DFT results

| crystal | theory | remark | reaction energy (each species adsorbed separately) [eV] |
|---|---|---|---|
| surface reaction CHCHCHC_ads → CCHCHC_ads + H_ads on single-crystal Ru(10-11) | optB88-vdW//rev-vdW-DF2 | not checked against measurements | -0.38 |
| AlI* → Al* + I* on Mo(111) | optB88-vdW//rev-vdW-DF2 | this method puts whole depositions too far uphill | -0.68 |